Compound; Space group; Functional; ΔH_f [eV per atom]
hexagonal RbMnBr3; No. 194; r²SCAN+U; -1.59
triclinic K2Pt5Cl12; No. 2; r²SCAN+rVV10; -0.91
V3Ni2Al13; I4/mmm; r²SCAN; -0.30
tetragonal Ru3Ga2Al; No. 123; r²SCAN; -0.46